When the reaction SiHCl3* → SiCl3* + H* on Si-terminated tetragonal WSi2(112) precovered with 14.5 Si per nm² (1.24 nm² cell) is calculated with harmonic transition-state theory on RPBE//rev-vdW-DF2 (remark: an adsorbed state may be short-lived; the search may have missed a lower arrangement of the layer; the reactant is unbound in this method, so this means little), the log₁₀ of the forward rate constant k$_{f}$ (s⁻¹) at 200 °C is 6.0, the log₁₀ of the forward rate constant k$_{f}$ (s⁻¹) at 300 °C is 7.1 and the log₁₀ of the forward rate constant k$_{f}$ (s⁻¹) at 400 °C is 7.8.